{"formula": "2-atom Mn cluster on the clean buckled-dimer Si(100)-p(2×2) surface", "case": "lowest-lying isomer found, unreacted with the support", "xc": "r2SCAN+rVV10", "remark": "this method missed its lab check", "cluster binding energy per atom with respect to atoms in vacuum (> 0 if bound) [eV]": 3.11}
{"formula": "a 4-atom Ru cluster on α-cristobalite SiO2(101) with 2.4 OSiMe3 and 2.4 OH per nm²", "case": "lowest form found, unreacted with the surface", "xc": "HSE06+D3(BJ)//r2SCAN+rVV10", "remark": "the same calculation in r2SCAN+rVV10 missed its lab check; may include a change of the surface itself; an atom lies within the surface", "cluster binding energy per atom with respect to atoms in vacuum (> 0 if bound) [eV]": 2.55}
{"formula": "supported 4-atom In cluster on adsorbate-free C54-TiSi₂(001)", "case": "lowest-lying isomer found, unreacted with the support", "xc": "DFT-PBEsol", "remark": "the same calculation in r2SCAN+rVV10 missed its lab check; the thin slab distorts; the surface is metastable, as it has a lower form", "cluster binding energy per atom with respect to atoms in vacuum (> 0 if bound) [eV]": 2.89}